Computed values

At the r2SCAN meta-GGA level, In2AlSe4 (I-4, tetragonal) (+1.5% (001) biaxial strain) shows a D(E) averaged from about 0.2 eV below to about 0.2 eV above EF of 0.330 states/eV per atom, an energy relative to the unstrained structure of 0.967 meV/atom and a mean biaxial stress (tension positive) of 0.316 GPa.
According to rev-vdW-DF2, VHfNbS6 (R3, rhombohedral) has a D(E) averaged from about 0.2 eV below to about 0.2 eV above EF of 0.537 states/eV per atom, a spin polarisation near the Fermi level of 50.16 % and a max. atomic spin moment ms of 1.227 Bohr magnetons.
According to MGGAC, PrNi5 (P6/mmm, hexagonal) (+1.6% (0001) biaxial strain) (remark: doubtful: the cells may differ in a second way, such as a distortion that only some of them made, so their differences needn't come from the stated change) has a D(E) averaged from about 0.2 eV below to about 0.2 eV above EF of 0.692 states/eV per atom.
According to HSE06 hybrid DFT, Co2NiAg (P21/m, monoclinic) (remark: doubtful: the cell isn't fully relaxed) has a D(E) averaged from about 0.2 eV below to about 0.2 eV above EF of 0.316 states/eV per atom, a spin polarisation near the Fermi level of -25.92 % and a max. atomic spin moment ms of 2.087 Bohr magnetons.
At the DFT (PBEsol) level, h-TiAl2 (P = 6 GPa) shows a D(E) averaged from about 0.2 eV below to about 0.2 eV above EF of 0.425 states/eV per atom.
According to PBEsol+SOC, Ce2AgAuSi2 (P3m1, trigonal) (remark: doubtful: the average over energy may be far from the value at the Fermi level itself, and can even change the other way) has a D(E) averaged from about 0.2 eV below to about 0.2 eV above EF of 2.941 states/eV per atom.
According to DFT-LDA, hexagonal ZrO (P-62m) (at 15 GPa) has a D(E) averaged from about 0.2 eV below to about 0.2 eV above EF of 0.044 states/eV per atom.
According to DFT (PBEsol), A15 V3Ge has a D(E) averaged from about 0.2 eV below to about 0.2 eV above EF of 1.554 states/eV per atom.